DFT results

Cl substituting for Mo at the coincidence interface of tetragonal MoSi2(110) with N-terminated wurtzite AlN(000-1) (area per solute 0.71 nm², supercell with 4:9 surface cells, rotation angle 0.1°, in-plane strains in AlN of -2.8% and -3.1%) was studied in RPBE (remark: the same calculation in r2SCAN missed its lab check; an idealized interface, with no sites tried inside the AlN; the conductor would break within itself first; the fracture surfaces are metastable), where its Rice-Wang ΔW_sep per solute, solute retained on the cleaved MoSi₂ surface (< 0 embrittling) equals -5.44 eV.
Within r²SCAN, substitutional Al on W sites at the (112)[11̄0] symmetric tilt grain boundary of C11b-WSi₂ (Γ = 1/0.82 atoms/nm²) (remark: not checked against measurements) is found to have a Rice-Wang change in work of separation per solute atom, solute at its most stable site on either fracture surface (negative if embrittling) of -1.76 eV, a work of separation with solute minus that without, per area (solute at the most stable site of either fracture surface) of -0.34 J m-2 and an E(solute at its most stable site on either fracture surface) − E(solute substituted in bulk WSi₂) of -3.36 eV.
Cl substituting for Sc at the Al₃Sc(111)/Ti-terminated TiN(111) coincidence interface (area per solute 0.87 nm², supercell with 1:4 surface cells, rotation angle 0°, in-plane strains in TiN of -3.4% and -3.4%) was studied in r²SCAN (remark: this method missed its lab check; an idealized interface, with no sites tried inside the TiN; the conductor would break within itself first), where its Rice-Wang ΔW_sep per solute, solute retained on the cleaved Al₃Sc surface (< 0 embrittling) equals -1.20 eV and its change in interfacial work of separation ΔW_sep per area, solute on the Al₃Sc side after fracture equals -0.22 J m-2.
Within r²SCAN, P_Si at the (211) twin boundary in C11b MoSi₂ (Γ = 1/0.85 atoms/nm²) (remark: not checked against measurements) is found to have a Rice-Wang change in work of separation per solute atom, solute at its most stable site on either fracture surface (negative if embrittling) of -0.84 eV, a work of separation with solute minus that without, per area (solute at the most stable site of either fracture surface) of -0.16 J m-2 and an E(solute at its most stable site on either fracture surface) − E(solute substituted in bulk MoSi₂) of -1.25 eV.
Al substituting for Ti at the coincidence interface of C54 TiSi2(001) with Ta-terminated WC-type TaN(0001) (area per solute 1.38 nm², commensurate at 7:19 surface cells, twist angle of 4.2°, in-plane strains of -1.2% and -1.8% in TaN, lattice axes labelled a < b < c) was studied in r²SCAN (remark: this method missed its lab check; an idealized interface, with no sites tried inside the TaN; the host has moments that may be an artifact; the conductor would break within itself first), where its Rice-Wang ΔW_sep per solute, solute retained on the cleaved TiSi₂ surface (< 0 embrittling) equals -0.25 eV and its change in interfacial work of separation ΔW_sep per area, solute on the TiSi₂ side after fracture equals -0.03 J m-2.
Cl solute at the Σ9(221)[11̄0] STGB in fcc Ir (Γ = 1/0.89 atoms/nm²) was studied in r²SCAN (remark: only its sign was checked against measurements), where its Rice-Wang change in work of separation per solute atom, solute at its most stable site on either fracture surface (negative if embrittling) equals -4.97 eV and its work of separation with solute minus that without, per area (solute at the most stable site of either fracture surface) equals -0.90 J m-2.
Within r²SCAN, interstitial C at the coincidence interface of tetragonal MoSi2(110) with TiN(001) (area per solute 1.06 nm², supercell with 6:12 surface cells, rotation angle 1.7°, in-plane strains in TiN of 2.7% and -3.8%) (remark: this method missed its lab check; an idealized interface, with no sites tried inside the TiN) is found to have a Rice-Wang ΔW_sep per solute, solute retained on the cleaved TiN surface (< 0 embrittling) of 1.44 eV and a change in interfacial work of separation ΔW_sep per area, solute on the TiN side after fracture of 0.22 J m-2.
Within RPBE, Co substituting for Al at the Σ5 (310)[001] symmetric tilt grain boundary in CsCl-type RuAl (one solute atom per 0.84 nm²) (remark: not checked against measurements; the host has moments that may be an artifact) is found to have an effect of solute on work of separation, per solute atom, Rice-Wang (positive = cohesion-enhancing, negative = embrittling), without solute rearrangement to other surface sites of 0.45 eV.